{"formula": "Na3Sr3P2Sb", "sg": "P-62m", "xc": "GGA-PBEsol", "bulk modulus [GPa]": 37}
{"formula": "MnZnSe2", "sg": "P-4m2, no. 115", "xc": "HSE", "remark": "not the ground state; doubtful: it includes the strain energy of another functional's geometry", "heat of formation [eV/atom]": -0.79}
{"formula": "MnCu8", "sg": "I4/mmm, no. 139", "xc": "PBEsol+SOC", "remark": "not the ground state", "magnetization M [μ_B/atom]": 0.45}
{"formula": "AuPt3", "sg": "I4/mmm, no. 139", "xc": "GGA-PBEsol", "phonon-limited in-plane resistivity ρab at 300 K [micro-ohm cm]": 11.19, "ρph(300 K) along c [micro-ohm cm]": 14.39, "λep": 0.407, "mean free path of electrons at 300 K [nm]": 7.737}
{"formula": "In3BP4", "sg": "R3m, no. 160", "xc": "GGA-PBEsol", "heat of formation [eV/atom]": 0.05}
{"formula": "Rh3Al", "sg": "P6_3/mmc, no. 194", "case": "on the lattice of Rh3In", "xc": "DFT-LDA", "D(E) averaged from about 0.2 eV below to about 0.2 eV above EF [states/eV per atom]": 0.890}
{"formula": "Cd2PbS2Te", "sg": "I-4m2", "xc": "DD-PBE0", "calculated band gap Eg [eV]": 1.87}
{"formula": "WTiO4", "sg": "Imm2, no. 44", "xc": "HSE12", "atomic volume [Å3/atom]": 15.5}
{"formula": "ordered Rb0.5Li0.5Br", "sg": "Immm, no. 71", "case": "+1.5% uniaxial strain along [100], other dimensions held", "xc": "r²SCAN", "wavenumber of the lowest-lying optical phonon at the Brillouin zone centre (negative if imaginary) [cm⁻¹]": 26.82, "ε∞ (isotropic average)": 2.585, "directionally averaged long-wavelength refractive index": 1.608}
{"formula": "HfNbC", "sg": "Pmn2_1, no. 31", "xc": "optB86b-vdW", "atomic volume [Å3/atom]": 15.1}
{"formula": "Au3Li", "sg": "P4/mmm, no. 123", "case": "on the lattice of Au3Zn", "xc": "vdW-DF-cx", "remark": "doubtful", "mean Fermi velocity ⟨vF⟩ [10⁵ m/s]": 8.989}
{"formula": "RhSi2", "sg": "Fm-3m", "xc": "GGA-PBEsol", "elastic modulus C44 [GPa]": 30.83, "direction-averaged Drude plasma frequency [eV]": 6.512, "orientationally averaged ρλ figure of merit [10⁻¹⁶ Ω m²]": 10.31, "Hill-averaged Poisson ratio": 0.445, "polycrystalline longitudinal sound velocity [km/s]": 5.807, "transverse acoustic velocity vT in polycrystalline form [km/s]": 1.828}
{"formula": "Li3Hf2ZrSe6", "sg": "P-31m, no. 162", "xc": "SCAN+rVV10", "heat of formation [eV/atom]": -1.47}
{"formula": "LiCN", "sg": "Pnma, no. 62", "xc": "HSE", "remark": "without LO-TO splitting", "highest Γ-point phonon frequency [cm⁻¹]": 2211}
{"formula": "CdZn6S7", "sg": "R3m, no. 160", "xc": "SevenNet-0 (machine-learned potential)", "wavenumber of the lowest-lying optical phonon at the Brillouin zone centre (negative if imaginary) [cm⁻¹]": 32.59}
{"formula": "Ge2Sn4Se5Te", "sg": "P3m1, no. 156", "xc": "TPSS", "atomic volume [Å3/atom]": 26.8}